| compound | system | functional | remark | result |
|---|---|---|---|---|
| carbon dangling bond with three silicon back bonds near the interface between SiO2 and the polar surfaces of 4H-SiC | 0.8 Å into the 4H-SiC from interface 2, the C face, (000-1), of 4H-SiC against SiO2, total charge 0, reaction: C-H + HCl → C-Cl + H2 | HISS | one path at one site in one model; not checked against measurements | initial state (IS) energy with the noninteracting neutral passivated defect and HCl gas molecule as the reference 0.27 eV; energy of the activated complex (ref. charge-neutral passivated site alone and free HCl) 7.04 eV; E_final − [E(isolated neutral passivated site) + E(HCl, gas)] 2.83 eV; reaction energy ΔE_r with non-interacting reactants and non-interacting products 2.75 eV |
| Si dangling bond back-bonded to two Si and one O near the interface of the HfO2/SiO2/Si(001) stack | 0.6 Å into the Si from interface 1, the upper (001) face of Si against SiO2, total charge 0, reaction: Si-H + HCl → Si-Cl + H2 | r²SCAN+rVV10 | one path at one site in one model; not checked against measurements | initial state (IS) energy with the noninteracting neutral passivated defect and HCl gas molecule as the reference -1.00 eV; energy of the activated complex (ref. charge-neutral passivated site alone and free HCl) 1.60 eV; reaction energy ΔE_r with non-interacting reactants and non-interacting products -0.71 eV |